First-principles data

ordered Sc0.25Ga0.25Al0.5N (P3m1, No. 156) was studied in PBE (remark: doubtful: it includes the strain energy of another functional's geometry), where its formation energy equals -1.09 eV per atom. Within MACE-MPA-0 (machine-learned potential), Sc2TeO6 (R-3) is found to have a formation energy of -2.53 eV per atom. ordered Ge0.5Si0.5C (P3m1, No. 156) was studied in PBE+D3(BJ), where its formation energy equals 0.10 eV per atom. Hf3Nb (Pmm2) was studied in PBEsol, where its formation energy equals 0.09 eV per atom.